Q: What does HSE06 on r2SCAN geometries give for an O atom (bonded to 1 In, 1 Ga and 1 Zn; 3.63 Å from the defect) at interstitial H (charge -1; as a hydroxyl; nearest metals Zn at 2.5 Å, Ga at 2.6 Å, Ga at 2.6 Å, Zn at 2.7 Å and In at 3.0 Å) in amorphous-phase InGaZnO$_4$ (remark: such values missed their lab check; a learned potential made the glass; it may ionize in a larger cell; metals trap two of the electrons, and in HSE06 such forms are almost never as stable as charge +1; includes a lasting rearrangement of the glass)?
A: The ¹⁷O quadrupole coupling C_Q (eQV_zz/h) is 5.80 MHz.